r2SCAN+rVV10 run on P42/mnm titanium dioxide (100) on F-43m gallium nitride (100) finished: work of separation per unit area = 3.31 J m⁻², shortest interfacial contact distance = 1.80 angstrom, interfacial dipole shift = -1.18 eV
r2SCAN+rVV10 with HSE06 band edges run on Im-3m K(111) on P63/mmc TlInS2(0001) (remark: this method failed a lab check: a barrier's change between two metals on one substrate) finished: φBn = -0.35 eV, φBp = 1.13 eV
DFT-r2SCAN run on 6H-SiC (0001)–Nb2Se3 interface finished: areal energy density of the interface = 2.03 J m⁻²
r2SCAN+rVV10 with HSE06 band edges run on Fm-3m iridium (100) on a F-43m indium phosphide (100) substrate (remark: this method failed a lab check: a barrier's change between two metals on one substrate) finished: φBn = 0.85 eV, φBp = 0.53 eV
r2SCAN with HSE06 band edges run on PtSi on Si(001), with segregated P (remark: this method failed its lab check) finished: φBn = 0.66 eV, φBp = 0.46 eV
r2SCAN+rVV10 run on Pm-3m LaMg (100) on P2/c indium niobate (110) finished: shortest interfacial contact distance = 2.29 angstrom, interfacial dipole shift = -0.92 eV
DFT-r2SCAN run on CdZnTe2 (110)–nickel monoaluminide interface finished: areal energy density of the interface = 1.32 J m⁻²
r2SCAN with HSE06 band edges run on Ru3Mo gate on a-SiO2 (remark: a learned potential made the glass; doubtful) finished: φBp = 4.819 eV
HSE06 with spin–orbit coupling run on Hg0.5625Cd0.375Mg0.0625S/Zn0.6875Mg0.3125S0.875Se0.125 on GaAs(001) finished: conduction band lineup (Zn0.6875Mg0.3125S0.875Se0.125 measured from Hg0.5625Cd0.375Mg0.0625S) = 1.624 eV, valence band lineup (Hg0.5625Cd0.375Mg0.0625S measured from Zn0.6875Mg0.3125S0.875Se0.125) = 0.498 eV, calculated band gap of Hg0.5625Cd0.375Mg0.0625S = 1.089 eV, calculated band gap of Zn0.6875Mg0.3125S0.875Se0.125 = 3.211 eV
a dielectric-dependent hybrid with spin–orbit coupling run on BaSn0.25Ti0.75O3/AgNbO3 on GdScO3(001) (remark: this method failed a lab check: barrier for electrons) finished: conduction band lineup (AgNbO3 measured from BaSn0.25Ti0.75O3) = -0.565 eV
r2SCAN+rVV10 run on Pnma chrome carbide (001) on P63/mcm Hf5Ge3 (10-10) finished: work of separation per unit area = 4.36 J m⁻², shortest interfacial contact distance = 2.34 angstrom, contact potential difference Φ(Cr3C2) − Φ(Hf5Ge3) = 1.07 eV
DFT-r2SCAN run on crystalline nickel gate on a-HfSiO4, interfacial oxygen 4.5 nm⁻² (remark: a learned potential made the glass; this method failed its lab check) finished: eWF = 6.075 eV
DFT-r2SCAN run on LaNi gate on a-Al2O3 (remark: a learned potential made the glass; this method failed a lab check: effective work function on HfO₂) finished: eWF = 3.351 eV
DFT-r2SCAN run on zirconium trialuminide gate on a-HfSiO4 (remark: a learned potential made the glass) finished: electrode work function (WF) after interface cleavage = 4.110 eV, rigid work of separation = 1.120 J m⁻²
r2SCAN with HSE06 band edges run on crystalline Pt3V on amorphous HfSiO4 with 4.5 O/nm² between them (remark: a learned potential made the glass; doubtful) finished: φBp = 3.058 eV
a dielectric-dependent hybrid with spin–orbit coupling run on Pb0.5Ca0.5SnO3–KSb0.75Nb0.25O3 heterointerface, strained to PrScO3 (001) (remark: this method failed a lab check: barrier for electrons) finished: conduction band lineup (KSb0.75Nb0.25O3 measured from Pb0.5Ca0.5SnO3) = -1.425 eV
r2SCAN+rVV10 run on R-3m LaSb5O12 (10-14) on R-3 magnesium titanate (10-14) finished: work of separation per unit area = 0.97 J m⁻², shortest interfacial contact distance = 1.93 angstrom, interfacial dipole shift = 0.20 eV
DFT-r2SCAN run on interstitial H at the Si0.5Ge0.5/Si(111) interface, 2D concentration of 1.95×10¹⁴ atoms per cm² (remark: the alloy is an ordered stand-in) finished: energy change on moving the impurity from bulk silicon to the interface = 0.01 eV, interfacial segregation energy relative to bulk Si0.5Ge0.5 = -0.02 eV, relative solute energy in bulk Si0.5Ge0.5 (solute in bulk Si taken as zero) = 0.03 eV
r2SCAN with HSE06 band edges run on ScCu2Ga on H-terminated diamond(111) (remark: this method failed its lab check) finished: φBn = 4.82 eV, φBp = 0.47 eV
r2SCAN+rVV10 run on Fm-3m Co2FeAl (100) on Pm-3m potassium magnesium fluoride (100) (remark: this method failed a lab check: work of separation) finished: work of separation per unit area = 1.11 J m⁻²
r2SCAN+rVV10 with HSE06 band edges run on Im-3m sodium (100) on a Fm-3m praseodymium nitride (100) substrate (remark: this method failed a lab check: a barrier's change between two metals on one substrate; 4f levels left out) finished: φBn = -0.45 eV, φBp = 0.86 eV
r2SCAN+rVV10 with HSE06 band edges run on P63/mmc lanthanum (0001) on a P63/mmc molybdenum ditelluride (0001) substrate (remark: this method failed a lab check: a barrier's change between two metals on one substrate) finished: φBn = 0.32 eV, φBp = 0.89 eV
r2SCAN+rVV10 run on Pm-3m trinickel silicide (110) on P-62m SrP (10-10) finished: shortest interfacial contact distance = 2.21 angstrom, interfacial dipole shift = 1.82 eV
r2SCAN with hybrid band edges run on gallium nitride channel with an a-InYO3 dielectric (remark: a learned potential made the glass) finished: valence band lineup (GaN measured from InYO3) = 1.525 eV